Task: estimate the r2SCAN meta-GGA result for an O atom (bonded to 1 In, 1 Ga and 1 Zn; 3.88 Å from the defect) at an O vacancy (charge +2; the missing O was bonded to 1 In and 2 Ga; nearest metals Ga at 1.9 Å, Ga at 2.2 Å, In at 2.7 Å, Ga at 3.2 Å and Zn at 3.5 Å) in InGaZnO<sub>4</sub> (amorphous, low density, 5.24 g/cm³) (remark: such values missed their lab check; a learned potential made the glass).
Answer: ¹⁷O quadrupole coupling constant (C_Q) 4.89 MHz and electric-field-gradient (EFG) asymmetry η 0.48

Task: estimate the ωB97M-V//r2SCAN+rVV10 with a CCSD(T) cluster correction result for the reaction O-H* + AlMe2(OiPr) → O-AlMe(OiPr)* + CH4 (first ligand exchange) on α-cristobalite SiO2(101) with 4.9 single silanols per nm² (1.63 nm² cell) (remark: r2SCAN+rVV10 missed its lab check on barriers).
Answer: activation barrier relative to the adsorbed state 0.70 eV, E<sub>TS</sub> relative to separated reactants -0.89 eV and reverse barrier from the adsorbed products 2.49 eV